DFT results

crystal; symmetry; theory; result
CdCl4Li2 (101) surface; Imma; band alignment in G0W0 (on r2SCAN's bands); "G0W0 ionization potential 8.94 eV; EA (G0W0, most stable surface) 2.39 eV"
BiBrO3Ti (001) surface; C2/m; band alignment in G0W0 (on r2SCAN's bands); "G0W0 ionization potential 7.99 eV; EA (G0W0, most stable surface) 3.93 eV"
Cl6InTl (001) surface; C2; band alignment in G0W0 (on r2SCAN's bands); "G0W0 ionization potential 9.72 eV; EA (G0W0, most stable surface) 5.15 eV"
LiS4TlZn2 (102) surface; I-4; band alignment in G0W0 (on r2SCAN's bands); "G0W0 ionization potential 7.33 eV; EA (G0W0) 4.79 eV"